First-principles data

crystal	space group	theory	formation energy [eV per atom]	expt.
Pt2RhSn4	R-3m	DFT-r2SCAN	-0.5	-
Co3Pd2Ru	P2_1/m	DFT-r2SCAN	0.1	-
GeO6Si2	C2	DFT-r2SCAN	-2.6	-
As5Sn4Sr3	P-3m1	r2SCAN+rVV10	-0.7	-
CuIn14S16SbSe16Sr8	Pm	HSEsol	-1.1	-
Mn5Si3-type Si3Zr5	P6_3/mcm	DFT-r2SCAN	-0.9	formation enthalpy = -138 kcal/mol (298 K)
Ag3S8V4	Cm	DFT-r2SCAN	-0.9	-
ordered Hf1.5Zr0.5O3	Cmm2	DFT (LDA)	-3.5	-